Calculated properties

1. Ba2 Hf1 O1 S3 (Immm): DD-r2SCANH calculated minimum direct energy gap 3.130 eV